Calculated properties

Q: What does r2SCAN+rVV10 give for the reaction Ru(EtCp)2 → C14H17Ru* + H* (by C-H scission; Ru(EtCp)2 = bis(ethylcyclopentadienyl)ruthenium) at a full inhibitor layer of hexafluoroacetylacetone (enol) (bound by Hhfac → C5HO2F6* + ½ H2; 2.7 per nm²) on clean (111) facet of Cu (1.48 nm² periodic slab model) (remark: the inhibitors move aside, over an unknown barrier)?
A: The atoms-in-molecules (AIM) charge of the reacting Cu atom at the transition state is 0.15 e, the atoms-in-molecules (AIM) charge of the reacting C atom at the transition state is -0.17 e and the atoms-in-molecules (AIM) charge of the reacting H atom at the transition state is -0.10 e.